α-quartz SiO2 (P3221), Al on Si's site next to F on O's site, charge +1, spin 1/2, about C1 symmetry, nucleus: O with 2 Si at 1.60 to 1.62 Å, 5.03 Å from the atom with the most spin
functional: HSE06 hybrid DFT
remark: HSE06, which gave the structure, may spread the hole too far
principal ¹⁷O hyperfine value (smallest in size): -1.07 MHz
principal ¹⁷O hyperfine value (middle in size): -1.33 MHz
principal ¹⁷O hyperfine value (largest in size): -10.9 MHz
core-polarization part of the isotropic ¹⁷O hyperfine coupling: 2.60 MHz

baddeleyite-type hafnium dioxide, Mo replacing Hf (MoHf), charge -2, spin 1, about C1 symmetry, nucleus: O with 3 Hf at 2.07 to 2.12 Å, 2.65 Å from the atom with the most spin
functional: HSE06 hybrid DFT
remark: this charge is never the stable one
principal ¹⁷O hyperfine value (smallest in size): -16.4 MHz
principal ¹⁷O hyperfine value (middle in size): -17.5 MHz
principal ¹⁷O hyperfine value (largest in size): -25.3 MHz
core-polarization part of the isotropic ¹⁷O hyperfine coupling: 2.08 MHz

corundum (aluminium oxide), H-F pair (Hᵢ–F_{O}), charge +1, spin 1/2, about C1 symmetry, nucleus: O with 4 Al at 1.86 to 1.99 Å and 1 H at 1.99 Å, 1.99 Å from the atom with the most spin
functional: HSE06 hybrid DFT
remark: this charge is never the stable one
principal ¹⁷O hyperfine value (smallest in size): -39.8 MHz
principal ¹⁷O hyperfine value (middle in size): -39.8 MHz
principal ¹⁷O hyperfine value (largest in size): -78.0 MHz
core-polarization part of the isotropic ¹⁷O hyperfine coupling: 9.63 MHz